Calculations on randomly distributed S_Al substitutional defects in Al₂Cu [I4/mcm, #140] (2.9 per 100 lattice sites, or 4% of the Al sites) with PBEsol (remark: many defects may have changed form on relaxing) yield a typical nearest-neighbour S–S separation of 5.32 Å, a typical distance d(S–Cu) to the closest Cu atom of 2.46 Å, a typical distance d(S–Al) to the closest Al atom of 2.44 Å, a typical nearest-neighbour Cu–Cu separation of 2.42 Å, a typical distance d(Cu–Al) to the closest Al atom of 2.53 Å and a typical nearest-neighbour Al–Al separation of 2.70 Å.